Q: What does PBEsol on r²SCAN+rVV10 geometries give for SrTiO₃ (perovskite, 8 f.u.) with 1 In-for-Ti and 1 Nb-for-Ti substitutions (minimum-energy configuration among those sampled, fully optimized, P1 symmetry, a ≤ b ≤ c in pseudocubic notation) (remark: not checked against measurements)?
A: The mean Born dynamical charge of niobium in the a direction is 8.02 e, the average Nb Born charge Z* parallel to b is 6.50 e, the mean Born effective charge Z*cc of Nb is 8.06 e, the mean Born dynamical charge of indium in the a direction is 4.11 e, the average In Born charge Z* parallel to b is 4.11 e and the mean Born effective charge Z*cc of In is 4.11 e.